| compound | symmetry | case | theory | remark | result |
|---|---|---|---|---|---|
| LaOBiS2 | - | ultrathin sheet, in-plane strain: -0.8%, biaxial | PET-OMat-S (machine-learned potential) | - | total energy per atom referenced to zero strain 1.512 meV/atom; average in-plane stress (tensile positive) -1.886 N/m |
| Hf2Ta3C5 | R-3m | biaxially strained by +2% in the (0001) plane, cell otherwise fixed | SevenNet-l3i5 (machine-learned potential) | - | total energy per atom referenced to zero strain 18.68 meV/atom; average in-plane normal stress (+ tensile, − compressive) 12.26 GPa |
| Ba2InSbSe5 | Cmc21 | +1.5% biaxial strain in the (001) plane | CHGNet 0.3.0 (machine-learned potential) | - | total energy per atom referenced to zero strain 0.777 meV/atom; average in-plane normal stress (+ tensile, − compressive) 0.263 GPa |
| Ti3W3Ir2 | Pmm2 | +2.4% (001) biaxial strain | MACE-MPA-0 (machine-learned potential) | - | total energy per atom referenced to zero strain 21.77 meV/atom; average in-plane normal stress (+ tensile, − compressive) 8.854 GPa |
| ordered Ge0.5Si0.5O2 | Cmmm | ε_[100] = +0.8%, uniaxial | PET-OMAD-S (machine-learned potential) | - | total energy per atom referenced to zero strain 0.839 meV/atom; σ (uniaxial, tension positive) 3.818 GPa |
| InGa3TeSe3 | P3m1 | +1.2% shear, axes [1-100] and [11-20] | PBE+D3(BJ) | - | total energy per atom referenced to zero strain 0.338 meV/atom; shear stress 0.336 GPa |
| HfVN2 | P4/mmm | ε_[100] = -2.4%, uniaxial | MACE-MPA-0 (machine-learned potential) | not the ground state | total energy per atom referenced to zero strain 6.045 meV/atom; σ (uniaxial, tension positive) -7.796 GPa |
| YScN2 | C2/m | +2% (001) biaxial strain | PBEsol | - | total energy per atom referenced to zero strain 12.23 meV/atom; average in-plane normal stress (+ tensile, − compressive) 7.522 GPa |
| Th2S3-type titanium(III) oxide | Pnma | +3% (001) biaxial strain | SevenNet-0 (machine-learned potential) | - | total energy per atom referenced to zero strain 14.65 meV/atom; average in-plane normal stress (+ tensile, − compressive) 7.941 GPa |
| ordered MgS0.5Se0.5 | P-4m2 | +3.6% (001) biaxial strain | PBE | - | total energy per atom referenced to zero strain 8.439 meV/atom; average in-plane normal stress (+ tensile, − compressive) 1.450 GPa |
| ZrTi2N3 | C2/m | biaxially strained by +2.4% in the (010) plane, cell otherwise fixed | CHGNet 0.3.0 (machine-learned potential) | - | total energy per atom referenced to zero strain 17.87 meV/atom; average in-plane normal stress (+ tensile, − compressive) 10.76 GPa |
| SrCo2O3 | Cmmm | -0.8% (010) biaxial strain | CHGNet 0.3.0 (machine-learned potential) | doubtful: it relaxed to a cell whose proportions differ from the given one's by over 8% | total energy per atom referenced to zero strain 0.309 meV/atom; average in-plane normal stress (+ tensile, − compressive) -0.454 GPa |
| WGeSi | I4mm | +1.5% biaxial strain in the (100) plane | PET-MAD-S 1.6 (machine-learned potential) | - | total energy per atom referenced to zero strain 7.804 meV/atom; average in-plane normal stress (+ tensile, − compressive) 5.831 GPa |
| tetragonal perovskite PTO | - | ε_[001] = +0.8%, uniaxial | PW91 | - | total energy per atom referenced to zero strain 0.064 meV/atom; σ (uniaxial, tension positive) 0.233 GPa |
| ZrSSe | P3m1 | ε_[11-20] = +2.4%, uniaxial | GFN1-xTB (tight binding) | doubtful: it relaxed to a cell whose proportions differ from the given one's by over 8% | total energy per atom referenced to zero strain 2.711 meV/atom; σ (uniaxial, tension positive) 1.558 GPa |
| AuCu2Sn | Pmmn | +1.12% shear strain between [001] and [010] | PET-OMAD-S (machine-learned potential) | - | total energy per atom referenced to zero strain 0.217 meV/atom; shear stress 0.382 GPa |
| Sn4Ge3C | P-43m | +1.2% uniaxial strain along [111] | CHGNet 0.3.0 (machine-learned potential) | - | total energy per atom referenced to zero strain 0.247 meV/atom; σ (uniaxial, tension positive) 0.237 GPa |
| ordered In0.75Ga0.25As | Pmm2 | +2% (001) biaxial strain | SevenNet-0 (machine-learned potential) | - | total energy per atom referenced to zero strain 4.329 meV/atom; average in-plane normal stress (+ tensile, − compressive) 1.204 GPa |
| SnSi11 | R3 | +3% (0001) biaxial strain | GFN1-xTB (tight binding) | - | total energy per atom referenced to zero strain 20.83 meV/atom; average in-plane normal stress (+ tensile, − compressive) 4.626 GPa |
| Ba2ZrTiO6 | P4/mmm | ε_[110] = -1.6%, uniaxial | r²SCAN | - | total energy per atom referenced to zero strain 3.189 meV/atom; σ (uniaxial, tension positive) -4.366 GPa |
| zinc-blende indium nitride | - | -2.4% (001) biaxial strain | PET-MAD-S 1.6 (machine-learned potential) | - | total energy per atom referenced to zero strain 7.585 meV/atom; average in-plane normal stress (+ tensile, − compressive) -3.405 GPa |
| CdZnGa4O8 | C2/m | +1% biaxial strain in the (001) plane, other dimensions held | SevenNet-0 (machine-learned potential) | - | total energy per atom referenced to zero strain 2.759 meV/atom; average in-plane normal stress (+ tensile, − compressive) 3.821 GPa |
| InAl3C3 | P-6m2 | ε_[1-100] = -1.5%, uniaxial | MACE-MPA-0 (machine-learned potential) | - | total energy per atom referenced to zero strain 1.684 meV/atom; σ (uniaxial, tension positive) -2.588 GPa |
| α-cristobalite silica | - | -1.5% (001) biaxial strain | non-SCC DFTB (tight binding) | - | total energy per atom referenced to zero strain 1.353 meV/atom; average in-plane normal stress (+ tensile, − compressive) -1.097 GPa |